First-principles data

We ran DFT (PBEsol) on the (11-20) face of Ag3Cu2Al3 [No. 156] (5.7 Å thick film) and found that its electron work function is 4.30 eV. When PoS2 [No. 225] is calculated with DFT (PBEsol), the average volume per atom is 23.9 Å^3/atom. When SrGeSe3 [No. 12] is calculated with PET-MAD-S 1.6 (machine-learned potential), the lowest zone-centre optic mode frequency (negative when imaginary) is 46.23 cm⁻¹. When the (110) face of VRh2Ga [No. 123] (7.9 Å thick film) is calculated with r2SCAN-L, the average DOS within approximately ±0.2 eV of the Fermi level is 0.830 states/eV per atom. When a neutral O vacancy defect (site 4 of 8) in Mg3Ga2GeO8 [No. 8] (28-atom supercell) is calculated with HSE06 hybrid DFT, the calculated largest energy gap near the Fermi level is 3.138 eV and the calculated energy separation between the highest filled and lowest empty states is 3.138 eV. When a substitutional Al impurity at the Zn site in BeZnS2 [No. 33] (1/8 substitution) is calculated with SG4, the calculated largest energy gap near the Fermi level is 3.201 eV and the calculated energy separation between the highest filled and lowest empty states is 0.000 eV. We ran SCAN on a neutral Nb vacancy defect in Nb2BGe [No. 194] (32-atom supercell) and found that its average DOS within approximately ±0.4 eV of the Fermi level is 0.436 states/eV per atom. When Bi substituting for Hg in cinnabar-type HgSe [P3221] (1 in 12) is calculated with MACE-MPA-0 (machine-learned potential), the substitution energy is -0.40 eV. We ran r2SCAN meta-GGA on Ta4Nb3WIr2 [No. 38] and found that its formation enthalpy is -0.31 eV/atom. When a neutral Ga vacancy defect (site 2 of 3) in ZrCu6Ga6 [No. 12] (26-atom supercell) is calculated with r2SCAN meta-GGA, the average DOS within approximately ±0.4 eV of the Fermi level is 0.312 states/eV per atom. When a slab model of the (100) surface of Al2BP3 (~7 Å thick, indexed on the ordered crystal's axes, outermost P replaced by Sb) is calculated with TASK, the electron affinity χ is 4.46 eV. We ran HSE06 hybrid DFT on Fe substituting for Cu in RhCu2Al4 [Cmmm] (1 in 8) (remark: doubtful) and found that its net spin magnetization integrated over the cell is 1.498 Bohr magnetons and its highest spin moment of any atom is 1.980 Bohr magnetons. We ran r2SCAN meta-GGA on Mg3Cu8In [P3m1] and found that its cell parameter a is 4.940 Å and its c-axis length is 7.999 Å. When a substitutional Ga impurity at the Al site (14-fold site) in PtNi2Al3 [No. 123] (1/12 substitution) is calculated with HISS, the average DOS within approximately ±0.4 eV of the Fermi level is 0.281 states/eV per atom. We ran HISS on Ba2In5Ga3 [No. 115] and found that its average DOS within approximately ±0.4 eV of the Fermi level is 0.222 states/eV per atom. We ran WC on a substitutional Hg impurity at the Ga site (site 2 of 2) in MgZrGa6 [No. 123] (1/24 substitution) and found that its average DOS within approximately ±0.4 eV of the Fermi level is 0.376 states/eV per atom.